We ran B3LYP-D4/C-PCM on the second transition state in the aqueous cleavage of the Ge-N bond of Ge(OH)3-NHGeH3 (a cluster model of germanium oxynitride) by HCl (3 further explicit waters, etchant at 1 mol/L, its parts already together, associative path; at this point: Ge-N breaks) and found that its Ge–N distance to the leaving group is 2.881 Å and its imaginary frequency magnitude is 105 cm-1. When gaseous Ge(NMe2) (name: (dimethylamido)germanium) is calculated with ωB97X-D3(BJ), the Ge–N interatomic distance is 1.814 Å. We ran B3LYP-D4/C-PCM on the third intermediate in the aqueous cleavage of the Ge-N bond of Ge(OH)3-NHGe(OH)3 (a cluster model of the oxidised surface of a nitride of Ge) by OH⁻ (3 further explicit waters, etchant at 1 mol/L, associative path; at this point: adduct) and found that its Ge–N distance to the leaving group is 2.246 Å. We ran PBE0-D3(BJ) on gaseous Ge(NCO)4 and found that its distance from the central Ge to the ligand N atom is 1.795 Å, its q(Ge) of the central atom, IAO is 1.55 e and its q(Ge) of the central atom from Bader analysis is 2.41 e. We ran ωB97X-D3(BJ) on gaseous Ge(hmds)⁻ (triplet, anion of: (bis(trimethylsilyl)amido)germanium) and found that its Ge–N interatomic distance is 2.007 Å. When the second intermediate in the aqueous cleavage of the Ge-N bond of Ge(OH)3-NH2 (a cluster model of the oxidised surface of a nitride of Ge) by OH⁻ (3 further explicit waters, etchant at 1 mol/L, associative path; at this point: adduct) is calculated with B3LYP-D4/C-PCM, the Ge–N distance to the leaving group is 2.114 Å.